Computed values

Ta2NaSb (P4/nmm, no. 129) by r²SCAN+rVV10 → net magnetization 0.00 μB/atom
W4VMnSe12 (P-6, no. 174) by r²SCAN+rVV10 → ΔHf -0.62 eV/atom
Tl3Pd13 (Amm2, no. 38) by r²SCAN → net magnetization 0.00 μB/atom
Y4Sb3O (I-42d, no. 122) by r²SCAN → computed electronic band gap 0.00 eV
indium monosulfide (InS) (I4/mmm, no. 139) by HSE06 → computed electronic band gap 0.62 eV [measured: InS (orthorhombic, Pnnm): band gap 1.9 eV]
Ta28O33 (P4/mmm, no. 123) by r²SCAN → V/N 13.7 A^3/atom
Sc3LiO4 (I4/mmm, no. 139), (1 0 0) surface plane by r²SCAN → surface formation energy 1.18 J/m²
Sn5In2Zn5N12 (Cm, no. 8) by r²SCAN+rVV10 → ΔHf -0.12 eV/atom
Ta4Ti4Sc17C21 (P-1, no. 2) by r²SCAN → density of states at the Fermi energy 0.213 per eV per atom
GaNiSm (Pnma, no. 62) by r²SCAN → compression modulus 92 GPa
copper monotelluride (CuTe) (R3m, no. 160), NSP calculation by r²SCAN → computed electronic band gap 0.00 eV
γ-Zn11Co2 by r²SCAN → shear modulus 56 GPa, elastic modulus (E) 145 GPa
B3S3Cl3 (P6_3/m, no. 176) by optB86b-vdW → ΔHf -0.74 eV/atom
Ac3S4 (I-43d, no. 220) by r²SCAN → ρ_calc 7.25 g/cm^3, decomposition energy ΔEd (compound minus competing phases) 34 meV per atom, cohesive energy 5.63 eV/atom, density of states at the Fermi energy 0.92 per eV per atom
CuAu7Se8O24 (P-1, no. 2) by optB86b-vdW → net magnetization 0.00 μB/atom
AlCuF6 (R-3, no. 148) by r²SCAN+rVV10 → ΔHf -2.77 eV/atom